RPBE//r²SCAN+rVV10 run on low-cristobalite SiO2(101) with 4.9 single silanol groups per square nanometre, reaction O-Co(iPr-amd)* + H2S → O-Co(SH)* + HiPr-amd (co-reactant's ligand exchange; following O-H* + Co(iPr-amd)2 → O-Co(iPr-amd)* + HiPr-amd; the grafted Co is bonded to one O and one OH of the surface; iPr-amd = N,N'-diisopropylacetamidinato), 1.63 nm² supercell (remark: not checked against measurements; the reference surface isn't in its lowest form; the reference surface relaxed to a lower form) finished: adsorption energy of the reactant before it reacts (negative values mean binding) = 0.04 eV, energy change on going from the separated reactants to the separated products = -0.62 eV, reaction energy at the most stable site found, from separated reactants to separated products = -0.56 eV, reaction energy from separated reactants to adsorbed products, before desorption = -0.65 eV, E_des (product) = 0.03 eV
r²SCAN+rVV10 run on otherwise H-covered Si(001)-2×1, reaction PCl3(g) → PCl2* + Cl* (dissociative adsorption) at neighbouring atoms of two dimers in one row (bare Si and bare Si), 2.36 nm² cell (remark: not checked against measurements) finished: adsorption energy of the reactant before it reacts (negative values mean binding) = -1.12 eV, energy of reaction, from isolated reactants to product = -3.30 eV
ωB97M-V//r²SCAN+rVV10 run on Cl-passivated Ge(110), reaction Si2H6(g) + Cl* → SiH3* + SiH3Cl(g) (exchange with a surface group; the two bonds swap partners) at a surface Ge atom, 1.36 nm² supercell (remark: not checked against measurements; includes the strain of a crowded layer) finished: adsorption energy of the reactant before it reacts (negative values mean binding) = -0.31 eV, energy change on going from the separated reactants to the separated products = -0.96 eV
rev-vdW-DF2//r²SCAN+rVV10 run on β-Si3N4(0001) functionalized with 6.0 NH2 and 6.0 NH per square nanometer, reaction N-H* + [Cu(iPr-amd)]2 → N-Cu2(iPr-amd)* + HiPr-amd (first ligand exchange; iPr-amd = N,N'-diisopropylacetamidinato), cell area 1.50 nm² (remark: not checked against measurements) finished: ΔE_ads of the pre-reaction complex (negative when bound) = -1.18 eV, final-state energy with the by-product desorbed, referenced to the isolated reactants = 0.47 eV, reaction energy from separated reactants to separated products at the most favorable site found = 0.11 eV, reaction energy from isolated reactants to adsorbed products (before desorption) = -0.52 eV, energy cost of releasing the product molecule from the surface into the gas phase = 0.98 eV
rev-vdW-DF2//r²SCAN+rVV10 run on Si0.5Ge0.5(100)-(2×1):H (one H per dimer atom), etch step (*Ge)2(*SiH)Ge• + XeF2(g) → (*Ge)2(*SiH)GeF + XeF(g) (the dangling bond taking F from XeF2), cell area 1.22 nm² (remark: not checked against measurements; one random arrangement of the alloy) finished: ΔE_ads prior to reaction (< 0 when bound) = -0.22 eV